Simulation summary

With r²SCAN+rVV10, we obtain for an Al atom (in CH3Al; bonded to C, and to 3 O of the surface) of the adsorbed product of the step O-H* + O-AlMe2* → (O)2AlMe* + CH4 (earlier: AlMe3 monomer binds at O-H and loses Me as CH4) on OH-terminated amorphous Ta2O5 (4.7 OH nm⁻²) (coverage = 0.79/nm2) (remark: one small patch, and a learned potential made the glass; the surface is metastable, as it has a lower form; the product may have lower forms) a r(Al-C) of 1.94 Å, a minimum adsorbate–substrate bond length d(Al–O) of 1.75 Å, an Al-O bond length to surface (max) of 1.89 Å and a z − z(top heavy atom of the adsorbate-free surface) of -1.3 Å.